PBEsol predicts that La$_{2}$Ir$_{2}$O$_{7}$ [Fd$\bar{3}$m] has a volume per atom of 12.9 Å3/atom. r²SCAN+U predicts that Sr$_{16}$Mn$_{7}$Mo$_{8}$AsO$_{48}$ [P1] has a calculated band-gap energy of 0.99 eV. r2SCAN predicts that the magnesium interstitial in B1 InP (remark: sensitive to the k-mesh) has an interstitial magnesium binding energy of 0.29 eV and a single-Mg insertion potential of 0.14 V. r2SCAN predicts that PrZrO$_{2}$N [P2$_{1}$/c] has a crystal density of 6.63 g/cm3 and an energy above the lowest-energy combination of other phases of 27 meV per atom. r2SCAN predicts that Th$_{2}$Mn$_{12}$P$_{7}$(12$\bar{3}$0) [P$\bar{6}$] has a surface energy per unit area of 1.57 J m-2. HSE06 gives stannite-type Cu$_{2}$HgSiTe$_{4}$ a calculated smallest valence-to-conduction band separation at the same k-point of 0.88 eV. r2SCAN gives Be$_{8}$Sn$_{8}$BiAs$_{12}$P$_{3}$(10$\bar{1}$) [C2] a surface energy per unit area of 0.80 J m-2. r2SCAN gives WCr$_{11}$Si$_{24}$ [F222] a net magnetic moment μ of 0.00 μB/atom.